Calculations on a slab model of the (100) surface of HfPd2Au6 intermetallic (thickness t ≈ 12 Å (ordered-cell indices)) with r²SCAN yield a D(E) averaged from about 0.2 eV below to about 0.2 eV above EF of 0.428 states/eV per atom. With r²SCAN, we obtain for a (100) slab of Y2RhAl4Ge2 (yttrium rhodium aluminum germanide) (#139) (thickness t = 6.2 Å) a D(E) averaged from about 0.2 eV below to about 0.2 eV above EF of 0.450 states/eV per atom. With r²SCAN+D3(BJ), we obtain for InGa5Se5S (#8) a directional harmonic mean hole mass ⟨1/mh*⟩⁻¹ of 0.316 mₑ. Calculations on a neutral vacant Zn site (Va_Zn) (site 5 of 5) in Zn5Se3Te2 (#160) (40-atom cell, μi = μi(pure element)) with optB88-vdW (remark: doubtful: it includes the strain energy of another functional's geometry) yield a ΔEf of 2.30 eV. Calculations on a Cl atom occupying a Se lattice site (Cl_Se) (site 1 of 3) in PdGeSe3 (#12) (1 in every 18 substituted) with PET-OMat-S (machine-learned potential) (remark: doubtful: it includes the strain energy of another functional's geometry) yield a ΔE_sub of -0.41 eV. Calculations on neutral antisite Cu on the Sn sublattice (Cu_Sn) (next to 3 Au and 3 In) in AuCuIn2Sn4 intermetallic (#156) (32-atom cell, μi = μi(pure element)) with r²SCAN yield a ΔEf of 0.48 eV. With GGA-PBEsol, we obtain for CoCuSn4 intermetallic (#166) an average volume per atom of 20.3 A^3/atom. Calculations on V2GaC (vanadium gallium carbide) (#160) with MACE-MPA-0 (machine-learned potential) yield a C44 of 87.77 GPa, a Voigt-Reuss-Hill Poisson ratio ν_VRH of 0.281, a polycrystalline longitudinal sound velocity of 6.577 km/s, an aggregate shear-wave velocity VS of 3.627 km/s and a Debye temperature from elastic wave velocities of 525.5 K. With r²SCAN, we obtain for Ge substituting for C (next to 3 Si and 1 Ti) in NbTi2SiC4 (P3m1) (1 in 16) a D(E) averaged from about 0.4 eV below to about 0.4 eV above EF of 0.322 states/eV per atom. With r²SCAN+D3(BJ)+SOC, we obtain for Nb2CSi (#194) (remark: doubtful: it includes the strain energy of another functional's geometry) a formation energy from the elements of -0.65 eV atom⁻¹. With HSE, we obtain for CaScAuTe3 (calcium scandium gold telluride) (#11) a calculated smallest direct gap of 0.398 eV. Calculations on a (11-20) slab of TaNb2VN4 (tantalum niobium vanadium nitride) (#156) (thickness t = 4.3 Å) with optPBE-vdW yield a WF of 4.08 eV. With r²SCAN, we obtain for TaTe2Se2 (#28) a crystallographic density Dx of 7.417 g/cm3, an average nearest-neighbor distance of 2.725 Å, an a of 6.668 Å, a length of lattice vector b of 6.309 Å, a cell parameter along the c axis of 6.323 Å and an average distance from Te to its 5 nearest neighbors of 2.980 Å. With r²SCAN+SOC, we obtain for a neutral Si interstitial (Si_i) in Y3Ag2Si4 (yttrium silver silicide) (#12) (27-atom cell, μi = μi(pure element)) (remark: doubtful: it includes the strain energy of another functional's geometry) a ΔEf of 1.68 eV. Calculations on a (11-20) slab of MoCo3Si5 (molybdenum cobalt silicide) (#156) (thickness t = 7.5 Å) with MACE-MPA-0 (machine-learned potential) yield a surface formation energy of 1.76 J m-2. Calculations on YCuOSe (#129) with HSE yield an electron effective mass m* of 0.26 mₑ.